Calculated properties

Crystal & Symmetry & System & Method & Result \\
\hline
Rb2Hg3Pb2S8 & P-1 & - & AM05 & effective mass of electrons 0.47 m_e \\
Cs1 I6 V1 & #216 & - & PET-OMat-S (machine-learned potential) & elastic tensor component C11 4.94 GPa; elastic tensor component C12 4.38 GPa; elastic tensor component C44 -4.64 GPa \\
Pt3 S3 Se1 Te2 & #156 & P3m1 order with 17% unlike pairs & r²SCAN+D3(BJ) & formation energy from the elements -0.4 eV/atom \\
C4H4Cl2 & #2 & at 6 GPa & TASK & effective mass of electrons 0.77 m_e \\